[HSE06] Se8V4Zn (F-43m, cubic): computed VBM–CBM gap = 0.97 eV
[HSE06] Al2As4InTl (I-4, tetragonal): computed VBM–CBM gap = 1.15 eV
[HSE06] HfNNbO3 (P2_1, monoclinic): computed VBM–CBM gap = 3.80 eV
[r²SCAN+rVV10] γ′-O5V2: computed VBM–CBM gap = 1.94 eV; vs expt.: O5V2 (phase not stated): optical gap 2.2 eV (undoped)
[r²SCANh] CaTe2Tl2 (R-3m, rhombohedral): computed VBM–CBM gap = 1.34 eV
[HSEsol] Al4Ga3I16In (P2, monoclinic): computed VBM–CBM gap = 3.51 eV
[B3LYP] Al2AuCdLi2NbPd2Ti2 (Imm2, orthorhombic): computed VBM–CBM gap = 1.15 eV
[r2SCAN] As2CdGe3P4Zn2 (Fdd2, orthorhombic): computed VBM–CBM gap = 1.20 eV